{"formula": "Cs2CoSeSF", "sg": "Cm", "case": "+2% uniaxial strain along [11-20]", "xc": "PBEsol+DMFT", "long-time d-shell moment in the paramagnet (maximum over sites) [Bohr magnetons]": 0.018, "maximum instantaneous local moment of a d shell [Bohr magnetons]": 1.343}
{"formula": "Pd2CoTi2Si4", "sg": "P-3m1", "case": "under uniaxial strain of +0.8% in the [11-20] direction", "xc": "HISS", "volume per atom [Å^3/atom]": 15.1}
{"formula": "TaZrHfO6", "sg": "Cmmm", "xc": "r2SCAN meta-GGA", "near-Fermi-level density of states (DOS, window half-width ≈ 0.4 eV) [states/eV per atom]": 0.509, "relative energy vs. I4mm ordering [meV atom⁻¹]": 7.643}
{"formula": "MgBaTe2", "sg": "P4/mmm", "xc": "DFT-LDA", "formation energy [eV per atom]": -1.07}
{"formula": "C2H6Se6", "sg": "P21/c", "case": "-1.5% uniaxial strain along [010]", "xc": "rVV10", "conduction-band effective mass [m_e]": 1.24}
{"formula": "ZrY3As4", "sg": "Cmmm", "xc": "r2SCAN meta-GGA", "min. optical phonon freq. at Γ (imag. as negative) [1/cm]": 99.58}
{"formula": "C6H8O4", "sg": "P1", "case": "biaxial ε∥ = +2.4%, (010) plane", "xc": "r2SCAN+D3(BJ)", "remark": "doubtful", "directional harmonic mean hole mass ⟨1/mh*⟩⁻¹ [m_e]": 4.696}
{"formula": "AlB2-type CrB2", "xc": "vdW-DF2", "total magnetic moment per atom [μB/atom]": 0.37}
{"formula": "Nb2Na2Se3Te", "sg": "P3m1", "xc": "mBEEF", "remark": "doubtful", "conduction-band effective mass [m_e]": 0.48}
{"formula": "AgCo4Ti5", "sg": "P4/mmm", "case": "under uniaxial strain of +1.5% in the [110] direction", "xc": "MS0", "remark": "doubtful", "total magnetic moment per atom [μB/atom]": 0.48}
{"formula": "LaBaO2Br", "sg": "I4mm", "xc": "SevenNet-l3i5+D3(BJ) (machine-learned potential)", "elastic modulus C11 [GPa]": 87.95, "elastic modulus C12 [GPa]": 28.92, "elastic modulus C13 [GPa]": 17.51, "elastic modulus C33 [GPa]": 47.95, "elastic modulus C44 [GPa]": -5.67}
{"formula": "Al2AgSe4", "sg": "P-42m", "case": "in the unit cell of AgAl2Te4", "xc": "r2SCAN meta-GGA", "mean NN distance [Å]": 2.536, "Se-site bond length averaged over the 3 nearest neighbours [Å]": 2.600}
{"formula": "Hg2Cd5S7", "sg": "I-4m2", "xc": "DFT (PBEsol)", "conduction-band effective mass [m_e]": 0.07}
{"formula": "Zn4HgS2Te3", "sg": "R3m", "case": "biaxial ε∥ = -0.5%, (0001) plane", "xc": "r2SCAN meta-GGA", "energy relative to the unstrained structure [meV atom⁻¹]": 0.448, "⟨σ∥⟩ (tension positive) [GPa]": -0.512}
{"formula": "Pu2SOF2", "sg": "P-4m2", "xc": "r2SCAN meta-GGA", "volume per atom [Å^3/atom]": 17.5}
{"formula": "SrBaCl4", "sg": "P4/mmm", "xc": "mBJ", "remark": "doubtful", "conduction-band effective mass [m_e]": 0.97}